First-principles data

| Compound | Space group | System | Functional | Remark | Formation energy [eV] |
|---|---|---|---|---|---|
| Hf₄CN₃ | Cmmm | neutral missing hafnium atom (v_Hf) (next to 2 C and 4 N), 32-atom cell, μi = μi(pure element) | DFT (r2SCAN) | doubtful: it includes the strain energy of another functional's geometry | 3.46 |
| Pd₂MoNbSi₂ | Pmn2₁ | neutral silicon-on-niobium antisite defect (Si_Nb), 24-atom cell, μi = μi(pure element) | PET-MAD-S 1.6 (machine-learned potential) | - | 2.40 |
| Bi₂Sb₂SeS₃Te₂ | - | neutral missing sulfur atom (v_S) (site 1 of 3) in a sheet, 20-atom cell, μi = μi(pure element) | SevenNet-0 (machine-learned potential) | - | 0.98 |
| BiSnSbTe₄ | R3m | neutral missing antimony atom (v_Sb), 28-atom cell, μi = μi(pure element) | r2SCAN+rVV10 | doubtful: it includes the strain energy of another functional's geometry | 1.41 |
| Ge₅Si₃ | Cm | neutral silicon-on-germanium antisite defect (Si_Ge) (site 4 of 10), Ge-rich environment, 32 atoms per supercell | SCAN | doubtful: it includes the strain energy of another functional's geometry | -0.06 |
| antifluorite Na₂O | - | neutral missing oxygen atom (v_O), O-rich environment, 48 atoms per supercell | r2SCAN+rVV10 | - | 5.41 |
| Cu2SnBi | P-6m2 | neutral Bi-on-Cu antisite, 32-atom cell, from the pure elements | PET-MAD-S 1.6 (machine-learned potential) | - | 1.63 |
| MnLi₂Na₄Cl₈ | I4/mmm | neutral lithium-on-sodium antisite defect (Li_Na), 30-atom cell, μi = μi(pure element) | DFT (r2SCAN) | doubtful: it includes the strain energy of another functional's geometry | 0.15 |
| PbAu₂P₂ | Cmcm | neutral gold-on-lead antisite defect (Au_Pb), 30-atom cell, μi = μi(pure element) | DFT (LDA) | doubtful: it includes the strain energy of another functional's geometry | 0.81 |
| Ga₅Pd | I4/mcm | neutral nitrogen interstitial (Nᵢ), Pd-rich environment, 24 atoms per supercell | RPBE | doubtful: it includes the strain energy of another functional's geometry | 1.73 |
| TiSi₃O₈ | Cmmm | neutral titanium-on-silicon antisite defect (Ti_Si) (site 2 of 2), 24-atom cell, μi = μi(pure element) | DFT (r2SCAN) | doubtful: it includes the strain energy of another functional's geometry | -0.85 |
| HfN | I4/mmm | neutral oxygen interstitial (Oᵢ), N-rich chemical potentials, 32 atoms per supercell, biaxial ε∥ = +0.75% in (001) | DFT-PBE | doubtful | -0.43 |
| MgAl2H8 | - | neutral Al vacancy in a sheet, 44-atom cell, from the pure elements | SCAN | doubtful: it includes the strain energy of another functional's geometry | 6.76 |
| Ge₄SSe₃ | - | neutral missing germanium atom (v_Ge) (next to 2 S and 3 Se) in a sheet, 32-atom cell, μi = μi(pure element) | DFT (r2SCAN) | doubtful: it includes the strain energy of another functional's geometry | 0.65 |
| HfSiC2 | R3m | neutral Hf vacancy, 28-atom cell, from the pure elements | DFT (r2SCAN) | doubtful: it includes the strain energy of another functional's geometry | 7.63 |
| Ga₈Se₇S | P1 | neutral missing selenium atom (v_Se) (site 6 of 7), 32-atom cell, μi = μi(pure element) | PBE+D3 | doubtful: it includes the strain energy of another functional's geometry | 2.81 |
| Zr2Ta3 | R-3m | neutral Ta vacancy (14-fold site), 35-atom cell, Zr-rich | PET-OMat-S (machine-learned potential) | - | 1.67 |
| Al₃InO₆ | R3 | neutral missing oxygen atom (v_O) (4-fold site), 40-atom cell, μi = μi(pure element) | DFT-PBEsol | - | 4.75 |
| Ti₃Hf₃N₄O₆ | Cm | neutral titanium-on-hafnium antisite defect (Ti_Hf) (site 2 of 3), 48-atom cell, μi = μi(pure element) | SevenNet-l3i5 (machine-learned potential) | - | 0.99 |
| PtHfSi | Pnma | neutral missing hafnium atom (v_Hf), 24-atom cell, μi = μi(pure element) | DFT-PBE | doubtful: it includes the strain energy of another functional's geometry | 3.61 |
| Al₂GaInO₆ | Cm | neutral missing oxygen atom (v_O) (next to 1 Ga), 30-atom cell, μi = μi(pure element) | MACE-MPA-0 (machine-learned potential) | - | 4.20 |
| AlB₂N₂P | Cm | neutral missing aluminum atom (v_Al), 36-atom cell, μi = μi(pure element) | PBE+D3(BJ) | - | 5.42 |
| 2H-MoTe₂ | P6₃/mmc | neutral molybdenum-on-tellurium antisite defect (Mo_Te), Mo-rich environment, 24 atoms per supercell | DFT (LDA) | doubtful: it includes the strain energy of another functional's geometry | 4.05 |
| GeSiC₂ | R3m | neutral germanium-on-carbon antisite defect (Ge_C) (next to 1 Ge and 3 Si), 28-atom cell, μi = μi(pure element) | DFT (r2SCAN) | doubtful: it includes the strain energy of another functional's geometry | 3.57 |
| fluorite-type CuAl₂ | Fm-3m | neutral missing aluminum atom (v_Al), Al-rich environment, 24 atoms per supercell | DFT-PBE | doubtful: it includes the strain energy of another functional's geometry | 1.96 |
| MoWSe₃Te | P3m1 | neutral missing selenium atom (v_Se) (site 3 of 6), 36-atom cell, μi = μi(pure element) | PBE+D3(BJ) | - | 3.31 |
| A15 Nb3Ge | Pm-3n | neutral Nb vacancy, 32-atom cell, Nb-rich | TPSS | doubtful: it includes the strain energy of another functional's geometry | 1.96 |
| Zn₃CrAs₂Cl₂ | Cmm2 | neutral missing arsenic atom (v_As), 32-atom cell, μi = μi(pure element) | DFT-PBEsol | - | 1.61 |
| ferroelectric LiNbO3 | R3c | neutral H interstitial, 40-atom cell, from the pure elements | DFT (LDA) | doubtful: it includes the strain energy of another functional's geometry | 0.41 |
| rutile HfO₂ | - | neutral missing hafnium atom (v_Hf), O-rich environment, 24 atoms per supercell | DFT-PBEsol | doubtful | 6.79 |
| AlGa₅N₆ | P31m | neutral missing nitrogen atom (v_N) (site 1 of 3), 36-atom cell, μi = μi(pure element) | MACE-MPA-0 (machine-learned potential) | - | 3.51 |
| WMoN2 | P63/mmc | neutral N vacancy, 32-atom cell, from the pure elements | DFT-PBEsol | - | 1.82 |